First-principles data

At the HSE06 level, Zn-site Ag adjacent to O-site N (AgZn–NO) in ZnO (zinc(II) oxide) (charge +1, spin 1/2, about Cs symmetry, nucleus: Zn with 4 O at 1.92 to 2.10 Å, 2.83 Å from the atom with the most spin, mean of 2 alike) (remark: this charge is never the stable one; the ground state is unsure; the isotropic part lacks core polarization) shows an isotropic hyperfine coupling constant of ⁶⁷Zn of 9.73 MHz and an axial component (A∥ − A_iso)/2 of the ⁶⁷Zn hyperfine tensor of 2.04 MHz.